DFT results

When Cu(001) on PdCoO2(01−12) (delafossite structure) is calculated with r2SCAN+rVV10 (remark: this method failed its lab check), the work of separation is 2.35 J m-2, the W_ad (capped at 2γ_metal) is 2.35 J m-2 and the contact angle θ is 81 deg.
When Fm-3m LaN(100) on Pnma YScO3(100) is calculated with r2SCAN+rVV10, the work of separation is 1.04 J m-2, the shortest interfacial contact distance is 2.26 Å and the interfacial dipole shift is -0.70 eV.
When F-43m AlP(100) on P-4m2 Ga2AsP(001) [zincblende (100)], fit 4 is calculated with HSE06 (remark: not checked against measurements), the hole barrier from the film into the substrate is -0.94 eV and the electron barrier from the substrate into the film is -0.45 eV.
When a MnSi electrode on a-HfSiO₄ is calculated with r2SCAN with HSE06 band edges (remark: a learned potential made the glass; doubtful), the hole barrier height is 4.253 eV.